DFT results

| formula | case | method | remark | initial-state Ga 1s binding-energy shift (relative to its element's mean in the defect-free film) [eV] | initial-state Ga 1s binding-energy shift (relative to the same atom without the defect) [eV] |
|---|---|---|---|---|---|
| InGaZnO4 quenched into the amorphous state at 3 K ps⁻¹ | Ga atom (bonded to 4 O; 3.48 Å from the defect) at interstitial H (charge -1; as a hydroxyl; nearest metals Ga at 2.6 Å, Ga at 2.6 Å, Zn at 3.1 Å, Zn at 3.1 Å and Zn at 3.2 Å) | DFT (r2SCAN) | not checked against measurements; a learned potential made the glass; metals trap two of the electrons, and in HSE06 such forms are almost never as stable as charge +1; includes a lasting rearrangement of the glass; without the cell's charged background, about 0.2 eV higher per unit of positive charge; with the core hole its sign may differ | -0.17 | 0.02 |
| amorphous indium gallium zinc oxide with an atomic ratio of In:Ga:Zn = 4:2:3 | Ga atom (bonded to 4 O; 3.02 Å from the defect) at an O vacancy (charge 0; the missing O was bonded to 3 In; nearest metals In at 1.6 Å, In at 2.0 Å, In at 2.2 Å, Ga at 3.0 Å and Zn at 3.2 Å) | DFT (r2SCAN) | not checked against measurements; a learned potential made the glass; with the core hole its sign may differ | -0.39 | 0.14 |
| Ga2O3 with an amorphous structure | Ga atom (bonded to 5 O; 3.90 Å from the defect) at an O vacancy (charge 0; the missing O was bonded to 3 Ga; nearest metals Ga at 1.1 Å, Ga at 1.7 Å, Ga at 2.6 Å, Ga at 3.1 Å and Ga at 3.5 Å) | DFT (r2SCAN) | not checked against measurements; a learned potential made the glass; with the core hole its sign may differ | 0.08 | 0.18 |